Computed values

## amorphous 1:2:1 indium-gallium-zinc oxide, O atom (bonded to 3 Ga; 2.48 Å from the defect) at interstitial H (charge -1; as H on metal; nearest metals Ga at 1.5 Å, Ga at 2.7 Å, In at 2.8 Å, Ga at 3.0 Å and Ga at 3.0 Å)
HSE06 on r²SCAN geometries results
remark: such values missed their lab check; a learned potential made the glass; usually not the lowest form at this charge; includes a lasting rearrangement of the glass
quadrupole coupling C_Q of ¹⁷O: 6.74 MHz